Calculated properties

clean W(110), bis(cyclopentadienyl)dimethylhafnium adsorbed on a full inhibitor layer of (dimethylamino)trimethylsilane (bound by SiMe3(NMe2) → SiC5H14N* + ½ H2; 2.0 per nm²), less one molecule per cell,, 1.48 nm² cell / optB88-vdW//r2SCAN+rVV10 (remark: not checked against measurements) / E_ads of the molecule (negative = bound): -1.55 eV
electron-induced dipolar dissociation of gaseous MoO₂Cl(OH) into MoO₂Cl⁺ and OH⁻ / B2GP-PLYP-D3(BJ)//ωB97X-D3(BJ) (remark: not checked against measurements) / thermochemical threshold Eth(0 K): 12.01 eV
clean Ru(0001), tricarbonyl(2,3-dimethylbutadiene)ruthenium adsorbed on a full inhibitor layer of 3-hexyne (bound by hexyne → C6H9* + ½ H2; 3.2 per nm²), less one molecule per cell,, 1.57 nm² cell / r2SCAN+rVV10 (remark: not checked against measurements; the adsorbed precursor has a lower state, perhaps behind a barrier) / E_ads of the molecule (negative = bound): -0.55 eV
cubic diamond (carbon), Mgᵢ center, charge +2 / r2SCAN + T-matrix (remark: not checked against measurements) / phonon frequency at the scattering resonance: 10 THz
alpha-Al2O3 (R-3c), Zn on Al's site, charge +1, spin 1, about C3 symmetry, nucleus: Al with 6 O at 1.84 to 1.96 Å, 1.9 Å from the atom with the most spin, mean of 3 alike / DD-PBE0 on HSE06 geometries / Voronoi spin population of the atom: -0.004 electrons
wurtzite GaN with Ca on 33.3% of the cation sites and Nb on 16.7% of the cation sites, stress-free, one quasi-random Ga24Ca16Nb8N48 cell / r2SCAN+rVV10 (remark: this method missed its lab check) / ion-clamped dielectric constant perpendicular to c: 6.11 / high-frequency dielectric constant parallel to the c axis: 6.17
TaN(100) (cubic, clean, distorted), Cl atom (bonded to Ta of the surface) of reacted SiHCl3 (split into Cl2HSi (on Ta) and Cl (on Ta)), coverage 0.65 per nm² / r2SCAN ΔSCF on r2SCAN+rVV10 geometries (remark: its lab check passed, but had no case like this; the thin slab distorts; the surface is metastable, as it has a lower form; the slab is probably too thin, so it may be 0.4 eV off; other products may be lower) / Cl 2p3/2 core-level binding energy relative to EF (calibrated against one experimental peak): 198.50 eV
AlH(N(CH₃)₂)(ads) on Mo(110) / RPBE//rev-vdW-DF2 (remark: the same calculation in rev-vdW-DF2 missed its lab check; a bond is so stretched that an adsorbate may be little more than its pieces) / formation energy ΔEf with respect to solid aluminum and gaseous CH₄, NH₃ and H₂: 1.17 eV
amorphous Si₂N₂O surface model with NH₂, OH and NH groups at respective areal densities of 1.7, 3.4 and 3.4 nm⁻², GeH4 adsorbed, 1.18 nm² cell, gas at 10 Pa / transition-state theory on ωB97M-V//r2SCAN+rVV10 (remark: not checked against measurements; one patch of a glass that a learned potential made; the slab has a lower form) / log₁₀ of the equilibrium fractional surface coverage of the undissociated molecule at 250 °C, reactions excluded: -7.7
cluster of 2 Sn atoms on α-cristobalite SiO₂(101) with 4.9 surface F per nm², unreacted with the surface / rev-vdW-DF2 (remark: the same calculation in r2SCAN+rVV10 missed its lab check; the flat form isn't level) / energy of the heaped or upright form less the flat-lying form: 0.01 eV
zinc-blende aluminium phosphide (#216), Asᵢ center, with the pure elements as reservoirs / hybrid DFT (HSE06) (remark: a lower state may be missing; the guest may have taken a host atom's site; not checked against measurements) / formation energy in the +3 charge state with the Fermi level at the valence band maximum: 1.98 eV
breakdown of CHC(O)O already adsorbed on iridium (111) into CO₂* and CH* / rev-vdW-DF2 / C–C separation in the transition state of the bond undergoing scission: 1.86 Å / magnitude of the TS imaginary frequency with the slab atoms held fixed: 477 1/cm / q_ads(TS), net Bader charge: -0.68 e / ZPE correction to the forward barrier: -0.09 eV
reaction Rh(acac)(CO)2* + H* → Rh(CO)2* + Hacac* on Rh(211), Hacac: acetylacetone (enol), acac: acetylacetonate / rev-vdW-DF2 (remark: this method missed its lab check) / activation barrier with respect to the separately adsorbed reactants: 0.82 eV
SiH₂CH₃* → CH₃* + SiH₂* on Ni/Si-terminated NiSi(111) / harmonic transition-state theory on RPBE//rev-vdW-DF2 / log₁₀ of the forward rate constant kf (s⁻¹) at 200 °C: 1.4 / log₁₀ of the forward rate constant kf (s⁻¹) at 300 °C: 3.3 / log₁₀ of the forward rate constant kf (s⁻¹) at 400 °C: 4.6 / lg(k_rev/s⁻¹) at 300 °C, site-normalised, unit coverages: 0.3
hydroxylated monoclinic ZrO₂(1̄11) with 4.5 bridging OH nm⁻², reaction Ru(tmm)(CO)3 → Ru(tmm)(CO)2* + CO (Ru(tmm)(CO)3 = tricarbonyl(trimethylenemethane)ruthenium) at a full inhibitor layer of acetylacetone (enol) (bound by Hacac + OH* → C5H7O2* + H2O; 3.0 per nm²), 1.33 nm² cell, gas at 10 Pa / transition-state theory on rev-vdW-DF2//r2SCAN+rVV10 (remark: not checked against measurements; from a constrained structure, not a true saddle; with estimated vibrations) / base-10 logarithm of the unimolecular rate constant from the adsorbed state in s⁻¹ at 250 °C: -26.8
ionizing collision of an electron with a free C₂H₃ molecule producing C₂H₂ + H⁺ + 2e, parent molecule: vinyl radical / r2SCAN-D4//ωB97X-D3(BJ) (remark: not checked against measurements) / thermochemical threshold Eth(0 K): 15.41 eV
gaseous SiHBr2I, name: dibromoiodosilane / binary-encounter-Bethe (BEB) theory on Hartree-Fock orbitals with an ωB97M-V threshold (remark: not checked against measurements) / electron-impact total ionization cross section (TICS) at 70 eV: 15.6 Å² / electron-impact total ionization cross section (TICS) at 100 eV: 14.5 Å² / electron-impact total ionization cross section (TICS) at 200 eV: 10.7 Å² / electron-impact total ionization cross section (TICS) at 500 eV: 5.92 Å² / electron-impact total ionization cross section (TICS) at 1000 eV: 3.50 Å²
am-InGaZnO₄ with a surface OH concentration of 6.9 per nm², surface Ga atom (bonded to 4 O, and to O of the adsorbate; 2.4 Å below the adsorbate-free surface's top heavy atom) beside intact adsorbed HCOOH, coverage 0.86 per nm² / r2SCAN+rVV10 (remark: one small patch, and a learned potential made the glass; the surface is metastable, as it has a lower form) / shortest Ga–O bond length: 1.85 Å / max. Ga-O bond distance: 1.94 Å / surface–adsorbate Ga–O bond length: 2.19 Å
polar orthorhombic (Pca21) HfO2 with Sc on 6.25% of the cation sites and compensating vacancies on 1.56% of the O sites, (001) film at +2% biaxial strain, one quasi-random Hf30Sc2O63 cell / DFT (r2SCAN) (remark: not checked against measurements) / lattice constant a: 5.345 Å / b lattice parameter: 5.130 Å / unit-cell edge c: 5.016 Å
aluminium nitride, Y–vacancy pair moving on the Al sublattice, path: the lowest for long-range travel within one plane, charge -3 / hybrid DFT (HSE06) (remark: a rival form or path lies close; not checked against measurements) / ΔVm (> 0 if the migration barrier rises under compression): -0.2 Å^3 / strain derivative of the migration barrier for biaxial strain in the (001) plane (tensile positive): 206 meV/% / lowest (signed) strain coefficient of the migration energy among orientations, under uniaxial tension along [100]: 6 meV/% / largest (most positive) strain coefficient of the migration energy among orientations, under uniaxial tension along [100]: 180 meV/%
lithium metatantalate(112̄0) slab (#161), LiNbO3-type structure, 15.4 Å slab, relaxed in the 1×1 cell, a cut that shares one atomic plane's atoms between the two sides, with Li and Ta outermost on both sides, for the outermost O atom / DFT (r2SCAN) (remark: may depend on the slab's thickness; the slab may have begun to change phase, so it may depend on the thickness) / z − z_bulk (z along the outward surface normal): 1.61 Å / in-plane displacement from the bulk position: 3.50 Å / q_Bader: -1.11 e / d_min(O-Ta): 1.768 Å
the gas-phase protolysis SnCl4 + HI → SnCl3I + HCl / transition-state theory with Eckart tunneling on CCSD(T)//ωB97X-D3(BJ) (remark: the same calculation in ωB97M-V missed its lab check on rates; its basis overbinds saddles with such heavy atoms, so the barrier is probably too low) / base-10 logarithm of the limiting high-pressure rate constant k∞ in cm³ molecule⁻¹ s⁻¹ at 100 °C: -23.9 / base-10 logarithm of the limiting high-pressure rate constant k∞ in cm³ molecule⁻¹ s⁻¹ at 200 °C: -21.5 / base-10 logarithm of the limiting high-pressure rate constant k∞ in cm³ molecule⁻¹ s⁻¹ at 300 °C: -20.0 / base-10 logarithm of the limiting high-pressure rate constant k∞ in cm³ molecule⁻¹ s⁻¹ at 400 °C: -18.8
oxygen interstitial close to the amorphous Al₂O₃/amorphous InGaZnO₄ interface, 0.8 Å into the amorphous InGaZnO4 from interface 1, bonded to 1 O at charge +2, bonded to 1 Al + 1 Ga + 1 Zn at charge -2 / DFT (r2SCAN) (remark: one site in one model; shallow levels aren't counted; includes a wider rearrangement of the stack; the defect moves or rebonds away from this site) / equilibrium trap charge state with EF at Ev of a-InGaZnO₄: 2 e / defect charge state with the Fermi level at the conduction band edge of amorphous InGaZnO₄: -2 e
Cl-atom loss on electron ionization of gaseous GeClBr₃ (products: GeBr₃⁺ + Cl + 2 e⁻) / PBE0-D3(BJ)//ωB97X-D3(BJ) (remark: not checked against measurements) / thermochemical threshold Eth(0 K): 11.71 eV